crystal, symmetry, system, method, remark, result
PtPd2, P-3m1, +2% biaxial strain in the (0001) plane, EAM (force field), without LO-TO splitting, top zone-centre optical mode 195 1/cm
YScV2O8, I-4m2, -, mBJ, -, harmonic mean of the directional hole effective masses 5.186 m₀